Simulation summary

r²SCAN+rVV10 run on Ru(10-10) surface carrying 17.4 adsorbed oxygen atoms per nm², with no termination before adsorption, periodic surface cell, 0.92 nm² in area (remark: a rebuilt layer, which a real surface needn't reach; from a provisional projection; r2SCAN+rVV10's magnetism here may be an artefact) finished: mean O-Ru ICOHP (added O bonded to 3 Ru) = -3.36 eV, mean O-Ru bond order ICOBI (added O bonded to 3 Ru) = 0.47